{"compound": "Ba6La3Cu6Ta3O25", "space_group": "Cmmm", "system": "neutral O vacancy", "method": "r²SCAN", "change in total cell magnetization due to one vacancy [μB]": 0.00}
{"compound": "ScInSe2", "space_group": "R-3m", "system": "neutral Se vacancy", "method": "r2SCAN+rVV10", "change in total cell magnetization due to one vacancy [μB]": 0.00}
{"compound": "C3Ti2V2", "space_group": "C2/m, no. 12", "system": "neutral Va(C) defect", "method": "r²SCAN", "change in total cell magnetization due to one vacancy [μB]": 0.00}
{"compound": "Bi2Sr9Te6", "space_group": "P-3m1, no. 164", "system": "neutral v(Te) defect", "method": "r2SCAN+rVV10", "change in total cell magnetization due to one vacancy [μB]": 0.00}
{"compound": "SrZrO3", "space_group": "Pnma", "system": "neutral O vacancy", "method": "r²SCAN", "change in total cell magnetization due to one vacancy [μB]": 0.00}
{"compound": "double perovskite Ba2MgMoO6", "system": "neutral v(O) defect", "method": "r²SCAN", "remark": "unsure", "change in total cell magnetization due to one vacancy [μB]": 0.00}
{"compound": "Al16Mg8O31", "space_group": "R3m, no. 160", "system": "neutral v(Al) defect", "method": "r²SCAN", "change in total cell magnetization due to one vacancy [μB]": 1}
{"compound": "Ca5Sn2Te8", "space_group": "Immm, no. 71", "system": "neutral v(Ca) defect", "method": "r²SCAN", "change in total cell magnetization due to one vacancy [μB]": 0.00}
{"compound": "CaInN", "space_group": "Cmcm, no. 63", "system": "neutral v(N) defect", "method": "r2SCAN+rVV10", "change in total cell magnetization due to one vacancy [μB]": 0.00}
{"compound": "Ba4La2Cu4Ta2O17", "space_group": "P4/mmm", "system": "neutral O vacancy", "method": "r²SCAN", "change in total cell magnetization due to one vacancy [μB]": 0.00}
{"compound": "Ti3Ru6AlSi2", "space_group": "Fddd", "system": "neutral Ti vacancy", "method": "r²SCAN", "change in total cell magnetization due to one vacancy [μB]": 0.00}
{"compound": "Al5Co4Mn", "space_group": "P4/mmm, no. 123", "system": "neutral v(Mn) defect", "method": "r²SCAN", "change in total cell magnetization due to one vacancy [μB]": 1.77}
{"compound": "scheelite-type LuVO4", "space_group": "I41/a", "system": "neutral O vacancy", "method": "r²SCAN", "change in total cell magnetization due to one vacancy [μB]": 2}
{"compound": "B2EuO4", "space_group": "Pccn, no. 56", "system": "neutral v(B) defect", "method": "r²SCAN", "change in total cell magnetization due to one vacancy [μB]": -3}
{"compound": "AsIn2O8V", "space_group": "Amm2, no. 38", "system": "neutral Va(O) defect", "method": "r²SCAN", "change in total cell magnetization due to one vacancy [μB]": 0.00}
{"compound": "BiIMgSr", "space_group": "P-3m1, no. 164", "system": "neutral v(I) defect", "method": "r2SCAN+rVV10", "change in total cell magnetization due to one vacancy [μB]": 1}